DFT results

With DFT-r2SCAN, we obtain for RbK2NaBr4 in P2/m an average distance from the Br site to its 6 nearest neighbors of 3.280 Å.